Simulation summary

Formula, Symmetry, Functional, ΔH_f [eV/atom]
AlGa3Sn4Se4, Pm, r²SCAN+rVV10, -0.3